DFT results

| formula | space group | system | method | strain energy Es [meV/atom] | uniaxial stress σ (positive in tension) [GPa] |
|---|---|---|---|---|---|
| ordered YTa0.5Nb0.5O4 | No. 3 | uniaxial strain ∥ [010]: +3% | SevenNet-0 (machine-learned potential) | 3.014 | 2.225 |
| TlGaSeTe | No. 69 | uniaxial strain ∥ [100]: +1.6% | PET-OMAD-S (machine-learned potential) | 1.391 | 1.021 |